crystal  system  functional  remark  emission bandwidth at 0 K for hole capture by a center of charge 0 [eV]
baddeleyite-type hafnium(IV) oxide  lithium interstitial, total magnetization (μB): 0 for q = +1, 1 for q = 0  r²SCAN  one charge is never the lowest (negative U); the host also self-traps holes; such values missed their lab check  0.52